Calculated properties

AgBiS2 (P4mm) | GAM | formation energy from the elements -0.14 eV atom⁻¹ [measured: AgBiS2 (phase not stated): formation enthalpy = -118.6 kJ/mol, or -0.3073 eV/atom (298 K, EMF)]
AgZnIn2 (R-3m) | PBEsol | volume 20.0 Å^3/atom
Ca2NiGe2 (C2/m) | PBEsol | formation energy from the elements -0.63 eV atom⁻¹
Pb5SnSe6 (P-3m1), +2% uniaxial strain along [0001] | r²SCAN | E_strained − E_unstrained 1.795 meV/atom | uniaxial stress (tension positive) 1.021 GPa
MgTaPtAu (P4/mmm) | PET-OMat-S (machine-learned potential) | ΔE relative to the P4mm configuration 11.47 meV/atom
ZrNbVN3 (Imm2), -2.4% biaxial strain in the (001) plane | MACE-MPA-0 (machine-learned potential) | E_strained − E_unstrained 15.13 meV/atom | average of the two in-plane principal stresses (tension taken as positive) -9.771 GPa
thiourea (CH4N2S) (Pnma), at 8 GPa | rVV10 | effective mass of electrons 1.16 m0
ordered PbCd2Se1.5Te1.5 (Cm) | PBEsol | volume 32.0 Å^3/atom